Simulation summary

formula & symmetry & case & functional & remark & result \\
\hline
Mn$_{3}$Fe$_{3}$GaSi & R3m, no. 160 & +1.5% axial strain along [0001] at fixed cross-section & PBE & doubtful & mean distance to the nearest neighbour 2.431 Å; shortest distance from Fe to its first shell of neighbours 2.398 Å; longest distance from Fe to its first shell of neighbours 2.897 Å \\
ordered Hf$_{0.6}$Zr$_{0.2}$Ti$_{0.2}$N & Imm2, no. 44 & +2.25% [010]/[100] shear strain & PBE & - & mean distance to the nearest neighbour 2.227 Å; shortest distance from Ti to its first shell of neighbours 2.186 Å; longest distance from Ti to its first shell of neighbours 2.252 Å \\
PtFe & P4/mmm, no. 123 & in the MnFe lattice & PBEsol & - & mean distance to the nearest neighbour 2.433 Å; mean distance from the Pt site to its 12 nearest neighbours 2.434 Å \\
Hf3Ta2NbC6 & C2/m & +2% biaxial strain in the (001) plane, other dimensions held & PBE & - & mean distance to the nearest neighbour 2.287 Å; shortest distance from Hf to its first shell of neighbours 2.325 Å; longest distance from Hf to its first shell of neighbours 2.342 Å \\
Fe$_{2}$Co & R32, no. 155 & ε$_{biax}$ = -2.25% in the (0001) plane, all other strains zero & PBEsol & - & mean distance to the nearest neighbour 2.362 Å; shortest distance from Fe to its first shell of neighbours 2.362 Å; longest distance from Fe to its first shell of neighbours 2.372 Å \\
ordered W$_{0.5}$Mo$_{0.5}$Se$_{2}$ & - & isolated sheet, -0.5% in-plane biaxial strain & PBEsol & - & mean distance to the nearest neighbour 2.514 Å; height between the outermost atoms 3.350 Å; shortest distance from W to its first shell of neighbours 2.515 Å; longest distance from W to its first shell of neighbours 2.519 Å \\
ordered W$_{0.75}$Mo$_{0.25}$S$_{2}$ & - & isolated sheet, uniaxial strain of +2% in the sheet plane, transverse to the shortest primitive vector & PBEsol & - & mean distance to the nearest neighbour 2.397 Å; height between the outermost atoms 3.114 Å; shortest distance from Mo to its first shell of neighbours 2.397 Å; longest distance from Mo to its first shell of neighbours 2.415 Å; transverse strain in the plane -0.396 % \\
CoPt$_{2}$NiSi$_{4}$ & Pm, no. 6 & +2.25% [001]/[010] shear strain & PBEsol & - & mean distance to the nearest neighbour 2.304 Å; shortest distance from Pt to its first shell of neighbours 2.367 Å; longest distance from Pt to its first shell of neighbours 2.838 Å \\
MnVAs2Br2 & Pm & +1.5% shear strain between [010] and [001] & PBEsol & - & mean distance to the nearest neighbour 2.437 Å; shortest distance from As to its first shell of neighbours 2.373 Å; longest distance from As to its first shell of neighbours 2.427 Å \\
SnIn$_{2}$S$_{2}$Te$_{2}$ & I-4m2, no. 119 & in the SnBi$_{2}$S$_{2}$Te$_{2}$ lattice & PBE & - & mean distance to the nearest neighbour 2.841 Å; mean distance from the In site to its 6 nearest neighbours 2.994 Å \\
ordered Zn$_{2}$Ge$_{0.5}$Si$_{0.5}$O$_{4}$ & I-4, no. 82 & +2.4% [001]/[100] shear strain & PBEsol & - & mean distance to the nearest neighbour 1.777 Å; shortest distance from Zn to its first shell of neighbours 1.951 Å; longest distance from Zn to its first shell of neighbours 1.981 Å \\
tin selenide (SnSe) & - & isolated sheet, +1% in-plane biaxial strain & PBEsol & - & mean distance to the nearest neighbour 2.682 Å; height between the outermost atoms 2.698 Å; shortest distance from Sn to its first shell of neighbours 2.682 Å; longest distance from Sn to its first shell of neighbours 3.128 Å \\
ZrNi$_{4}$Zn & F-43m, no. 216 & ε$_{biax}$ = +1.6% in the (110) plane, all other strains zero & PBEsol & - & mean distance to the nearest neighbour 2.501 Å; shortest distance from Ni to its first shell of neighbours 2.347 Å; longest distance from Ni to its first shell of neighbours 2.420 Å \\
ReAg$_{2}$Cl$_{6}$ & R-3, no. 148 & ε$_{biax}$ = -2.4% in the (0001) plane, all other strains zero & rev-vdW-DF2 & - & mean distance to the nearest neighbour 2.399 Å; shortest distance from Re to its first shell of neighbours 2.362 Å; longest distance from Re to its first shell of neighbours 2.362 Å \\
MoSSe & P-6m2, no. 187 & +2.25% [1-100]/[0001] shear strain & rev-vdW-DF2 & - & mean distance to the nearest neighbour 2.474 Å; shortest distance from Se to its first shell of neighbours 2.525 Å; longest distance from Se to its first shell of neighbours 2.527 Å \\
rubidium hexachlorostannate (Rb$_{2}$SnCl$_{6}$) & P4/mnc, no. 128 & in the K$_{2}$SnCl$_{6}$ lattice & PBE & - & mean distance to the nearest neighbour 2.713 Å; mean distance from the Rb site to its 8 nearest neighbours 3.584 Å \\